1. trigonal In4SSeTe2 (space group P3m1), ε_biax = -1.5% in the (0001) plane: PBE+D3(BJ) strain normal to the (0001) plane 1.070 %
2. orthorhombic CaCoIn3Tl (space group Pmma): DFT-PBE lattice constant a 8.775 Å, lattice constant b 4.255 Å, lattice constant c 7.538 Å